With r²SCAN ΔSCF, we obtain for a Pt atom (bonded to 1 H at 1.58 Å and 9 Pt at 2.68 to 3.08 Å; bonded to the added H; in the electrode's outer plane) at H on O's site (1.7 Å into the monoclinic HfO2(010) from the electrode's outer plane) in a stack of monoclinic HfO2(010) between platinum(111) electrodes (remark: atoms' shifts narrowly missed their lab check; one small model of the interface) a Pt 4f core-level shift (CLS) referenced to the same atom in the defect-free cell of 0.41 eV.